Computed values

Q: What does r2SCAN-D4/SMD//B3LYP-D4 give for HO₂⁻ (O-O intact) cleavage of the Ti-N bond of Ti(OH)₃-NH₂ in aqueous solution, a cluster model of the oxidised surface of Ti nitride (extra explicit H2O: 3, etchant: 1 mol/L, path: alternative to lowest found, mechanism: metal binds incoming group first) (remark: this method missed its lab check; the metal has fewer neighbors than in many solids, so may react far more easily than its film; the metal may hold too few waters; ωB97M-V's barriers on metals are below measured ones)?
A: The ΔG‡(25 °C, largest rise from reactants or any earlier minimum) is 20.5 kJ/mol.

Task: estimate the optB88-vdW//rev-vdW-DF2 result for CH₃CH(CH₃)OH* → CH₃CH(CH₃)O* + H* on Ru(0001) with 1.9 chd per nm² (1.59 nm² cell, chd: 1,3-cyclohexadiene) (remark: the same calculation in rev-vdW-DF2 missed its lab check on clean surfaces' barriers; any barrier to entering the layer is left out).
Answer: TS energy vs. gas-phase reactant -0.34 eV

Q: What does HSE06-D3(BJ)//r2SCAN+rVV10 give for the reaction O-H* + V(NMe2)4 → O-V(NMe2)3* + HNMe2 (first ligand exchange) on α-cristobalite SiO₂(101) terminated by 4.9 non-geminal single silanol groups per nm² (1.63 nm² surface cell) (remark: r2SCAN+rVV10 missed its lab check on barriers; a lower path may exist)?
A: The Ea from the adsorbed state is 0.11 eV, the TS energy vs. separated reactants is -0.88 eV, the Eb,rev referenced to the adsorbed products is 0.32 eV and the max(Ej − Ei) over all states i and later states j of the reaction path, including the desorbed state is 0.11 eV.

Q: What does r2SCAN with a full core hole give for an O atom (of a hydroxyl; neighbours Zn at 2.08 Å (which has 4 O), In at 2.15 Å (6 O), In at 2.32 Å (6 O); H at 0.999 Å; 1.0 Å from the defect) at interstitial H (charge +1; as a hydroxyl; nearest metals In at 2.5 Å, Zn at 2.5 Å, Zn at 2.8 Å, In at 2.9 Å and In at 3.0 Å) in amorphous indium gallium zinc oxide with an atomic ratio of In:Ga:Zn = 3:2:1 (broadening = 1 eV, energy calibrated to expt. ZnO peak) (remark: not checked against measurements; a learned potential made the glass)?
A: The cross section at the 1st of 3 maxima in the O K-edge NEXAFS spectrum is 0.71 Mb, the absolute height of the 2nd of 3 peaks in the oxygen K-edge absorption spectrum is 1.48 Mb and the σ_peak (O K-edge XAS, peak 3 of 3) is 0.46 Mb.

Q: What does transition-state theory on HSE06-D3(BJ) on r2SCAN+rVV10 geometries give for one H atom on free-standing 1H-MoS₂ monolayer containing one O_S substitution in the upper S sublayer (remark: not checked against measurements; the atom probably desorbs more easily than it passes; rough, by a factor of ten or more; no tunnelling)?
A: The log10 of the penetration rate constant in s⁻¹ from the landing site when arriving from above, 25 °C is -12.8 and the log10 of the penetration rate constant in s⁻¹ from the landing site when arriving from above, 400 °C is 1.7.

Task: estimate the DFT-r2SCAN result for the recoil ejection of H2O from the surface of hydroxylated monoclinic HfO₂(-111) surface carrying 2.3 terminal and 2.3 bridging OH per nm², modified by 6.1 added HF per nm² (centre-of-mass kick of H₂O away from the surface along its normal, H₂O not covalently bonded, O uppermost, 1.31 nm² cell, 0 K).
Answer: mean r(O-H) in the group before the kick 0.97 Å, O-H distance at its nearest contact with the surface (before the kick) 1.58 Å, total Bader charge of the group before recoil 0.05 e and QTAIM charge of the kicked O atom prior to the kick -1.30 e

Task: estimate the harmonic transition-state theory on r2SCAN+rVV10//rev-vdW-DF2 result for the elementary step SiH₂Cl₂* → SiH₂Cl* + Cl* on the Si-terminated (111) surface of NiSi₂ at a preadsorbed Si coverage of 15.6 nm⁻² (surface cell area 1.15 nm²) (remark: the same calculation in rev-vdW-DF2 missed its lab check on clean surfaces' barriers).
Answer: log10 of the rate constant of the forward reaction in s⁻¹ at 200 °C 5.5, log10 of the rate constant of the forward reaction in s⁻¹ at 300 °C 6.6, log10 of the rate constant of the forward reaction in s⁻¹ at 400 °C 7.5 and log10 of the reaction probability per incident gas molecule at 300 °C -6.5

Task: estimate the DFT-r2SCAN result for substitutional Ni on the Ga site at the As-core 30° Shockley partial in cubic gallium(III) arsenide (GaAs) in F-43m, no. 216 (Burgers vector 1/6⟨112⟩, line along ⟨110⟩, glide plane (111), core structure: glide set, with its core atoms paired along the line, one defect per 16.0 Å of line) (remark: this method missed its lab check in Si).
Answer: segregation energy to the dislocation for charge state 0, sign chosen so that positive means attraction 0.50 eV

Q: What does RPBE//rev-vdW-DF2 give for the reaction RhO(acac)* → Rh(acac)* + O* on Rh(100) (acac: acetylacetonate)?
A: The Ea from the adsorbed reactant is 0.64 eV.

Q: What does DFT-HSE06 give for a near-interface O vacancy with incorporated H in the Si₄O₅N₂/Si(001) stack (z = 1.5 Å into amorphous Si₄O₅N₂, with z = 0 at interface 1) (remark: one site in one model; the passivant doesn't stay bonded at the defect; its rebonding leaves an atom further out short of a bond; this method missed its lab check)?
A: The 29Si isotropic hyperfine interaction at the main spin-bearing atom, charge state 0 is -200.2 MHz.

Task: estimate the DFT-HSE06 result for an iron substitutional on lanthanum in A-lanthana (charge +2, spin 7/2, about Cs symmetry, nucleus: O with 1 Fe at 1.91 Å and 3 La at 2.61 to 2.85 Å, 1.91 Å from the atom with the most spin).
Answer: a_iso(¹⁷O) -13.0 MHz, A_dip(¹⁷O) (A∥ = A_iso + 2A_dip) 2.13 MHz, ¹⁷O nuclear quadrupole coupling e²Qq/h 0.33 MHz, quadrupole asymmetry parameter 0.07, spin density integrated over the atom's Voronoi cell 0.432 electrons and local s-channel spin population (PAW-sphere projection) 0.013 electrons

Q: What does DFT-r2SCAN give for a pair made of an oxygen vacancy and a silicon substitutional on zinc in zincite (zinc(II) oxide) (net spin moment: 1 μB for charge +3, 0 μB for charge +2) (remark: one charge is never the lowest (negative U); the pair isn't bound at some charges; such barriers missed their lab check, and real ones can be far lower)?
A: The Marcus barrier for electron capture in charge state +3 is 0.01 eV, the classical barrier for hole capture at charge state +2 (configuration-coordinate diagram) is 0.12 eV and the ΔEb for h⁺ capture (Marcus), initial charge state +2 is 0.11 eV.

Task: estimate the DFT-r2SCAN result for an O atom (bonded to 2 In and 1 Zn; to 2 In, 1 Ga and 1 Zn without the defect; 3.11 Å from the defect) at interstitial H (charge -1; as H on metal; nearest metals Ga at 1.6 Å, Ga at 1.9 Å, Zn at 3.1 Å, In at 3.1 Å and Ga at 3.4 Å) in amorphous indium gallium zinc oxide with an atomic ratio of In:Ga:Zn = 2:1:2 (remark: such values missed their lab check; a learned potential made the glass; usually not the lowest form at this charge; includes a lasting rearrangement of the glass).
Answer: C_Q (e²qQ/h) of ¹⁷O 4.72 MHz and η (EFG) 0.40

Task: estimate the PBEsol (partly with r2SCAN force constants) + T-matrix result for a rhodium substitutional on silicon in 3C-silicon carbide in F-43m, no. 216 (q = +1) (remark: not checked against measurements; the defect's scattering is probably a little low; a charged defect's resonance can depend on the cell's size; from a small supercell, whose images affect the defect strongly).
Answer: lowest resonance frequency of phonon scattering from scattering phase shifts, sharp and broad resonances alike 4.4 THz

Task: estimate the ωB97M-V//r2SCAN+rVV10 result for the reaction SiH2Cl* + H* → SiH2* + HCl(g) (elimination from an adsorbed fragment; the group's Cl leaves with the other site's H) at the two atoms of one dimer (Ge-SiH2Cl and Ge-H) on otherwise H-terminated Ge(001)-(2×1) (2.56 nm² surface cell) (remark: not checked against measurements; a lower path may exist).
Answer: reaction barrier referenced to the starting point of the path 2.93 eV

Task: estimate the CCSD(T)//ωB97X-D3(BJ) result for the loss of CO from Ni(CO)₃(OH₂) to give Ni(CO)₂(OH₂) in the gas phase (remark: not checked against measurements; some of this molecule's thresholds have a large triples correction).
Answer: ΔE_diss(0 K) 1.13 eV

Task: estimate the DFT-r2SCAN result for a free-standing 0.42 nm diameter [110] nanowire of Mo in Im-3m (4 atoms per repeat, 300 K, current along the wire) (remark: not checked against measurements).
Answer: ballistic conductance 4.00 G₀, G_ballistic/A 2.20 ×10¹⁵ S/m², (G_bal/A)/(G_bal/A)_bulk 1.91 and conductivity relative to bulk at the same constant relaxation time 1.68

Q: What does RPBE//rev-vdW-DF2 give for the reaction SiH₃Cl* → SiH₂Cl* + H* on Si-terminated IrSi(011) (axes b < a < c) precovered with 8.9 Cl per nm² (surface cell area 1.57 nm²) (remark: the saddle has no imaginary mode on a rigid slab; any barrier to entering the layer is left out; DFT didn't follow the whole path)?
A: The TS energy vs. gas-phase reactant is 1.77 eV.

Task: estimate the r2SCAN ΔSCF on r2SCAN+rVV10 geometries result for a surface Ir atom (bonded to 9 Ir, and to Ir of the adsorbate; level with the adsorbate-free surface's top heavy atom; one of 2 alike) beside intact adsorbed (1,5-cyclooctadiene)(ethylcyclopentadienyl)iridium on adsorbate-free Ir (111) facet (surface concentration Γ = 0.63 nm⁻²) (remark: its lab check passed, but had no case like this; partly dissociated, with a bond stretched by over 18%).
Answer: Ir 4f7/2 core-level binding energy relative to EF (calibrated against one experimental peak) 60.43 eV, Ir 4f7/2 chemical shift referenced to the substrate's own Ir 4f7/2 line -0.38 eV, ΔBE_initial(Ir 4f7/2) vs. substrate peak -0.43 eV and relaxation contribution to the Ir 4f7/2 chemical shift with respect to the substrate peak 0.05 eV

Q: What does LAK with a full core hole on r2SCAN geometries give for an O atom (neighbours Ga at 1.85 Å (which has 4 O), In at 2.14 Å (5 O), In at 2.18 Å (5 O); 2.61 Å from the defect) at an O vacancy (charge 0; the missing O was bonded to 3 In and 1 Ga; nearest metals In at 1.5 Å, In at 2.4 Å, Ga at 2.5 Å, In at 2.6 Å and In at 2.8 Å) in a-In-Ga-O (cation ratio In:Ga = 3:1) (broadening = 1 eV, energy calibrated to expt. ZnO peak) (remark: such values missed their lab check; a learned potential made the glass; it may ionize in a larger cell; includes a lasting rearrangement of the glass)?
A: The O K-edge absorption onset at a cross section of 0.25 Mb is 531.50 eV, the centroid energy of the O K-edge absorption spectrum between 528 and 548 eV is 538.30 eV, the O K-edge XANES peak energy (peak 1 of 3) is 533.0 eV, the E_peak (O K-edge XAS, 2nd of 3 peaks) is 536.4 eV and the O K-edge XANES peak position (peak 3 of 3) is 547.2 eV.

Task: estimate the HSE06 on r2SCAN+rVV10 geometries result for substitutional Sc on the Ti site at the 180° domain wall lying in the (100) plane of tetragonal BaTiO₃ (biaxially clamped to SrTiO₃ along a and b, defect charge state -1, located at (0.5, 0.5, 0.5) of the paraelectric parent cell, periodic wall area 65 Å² per defect) (remark: not checked against measurements; uncorrected for its images' field, which can attract the wall).
Answer: E_bind (defect–wall, positive when attractive) 0.032 eV and defect energy offset between the two domains, magnitude 0.001 eV

Task: estimate the DD-r2SCAN result for a nitrogen substitutional on oxygen in α-aluminum oxide (net spin moment: 1 μB for charge +4, 0 μB for charge +3) (remark: it has rearranged away from the named sites; the same atoms are lower as another defect; an unsure charge correction; such values missed their lab check).
Answer: vertical photoluminescence energy for electron capture at charge +4 6.86 eV and vertical absorption energy for exciting a valence band electron to the defect at charge +4 3.29 eV

Q: What does DFT-HSE06 give for an O vacancy with added 2 H near the interface of orthorhombic Hf0.5Zr0.5O2(100) on amorphous SiO2 (5.7 Å into the amorphous SiO2 from interface 1) (remark: one site in one model)?
A: The net spin moment, q = 0 is 0.00 μB.

Task: estimate the DFT-PBEsol result for N diffusion along the coherent interface of Rh(111) with Ru(0001) (near-coincidence match 1:1, rotated through 0°, Ru layer strained in plane by -0.6% and -0.6%) (remark: the same calculation in r2SCAN missed its lab check; an idealized interface).
Answer: Q ∥ [-101] (incl. any defect formation) 1.39 eV, Q ∥ [1-21] (incl. any defect formation) 1.39 eV, change in diffusion activation energy from bulk to boundary (direction of lowest activation energy) -0.01 eV and Ea,gb(min) − Ea,bulk + ΔE_seg -0.12 eV